DFT results

When Sn2Ge5Se3Te4 (Cm) (+1% biaxial strain in the (100) plane) is calculated with DFT-r2SCAN, the unit-cell edge length a is 42.28 Å, the unit-cell parameter b is 4.185 Å, the c lattice constant is 4.575 Å, the crystallographic density Dx is 5.529 g/cm^3, the mean nearest-neighbour distance is 2.725 Å and the shortest Ge–X distance (X in the first shell) is 2.586 Å.
When Nb3WMo4 (P4/mmm, tetragonal) is calculated with DFT-r2SCAN, the unit-cell edge length a is 3.201 Å, the c lattice constant is 12.83 Å, the crystallographic density Dx is 10.69 g/cm^3 and the mean nearest-neighbour distance is 2.765 Å.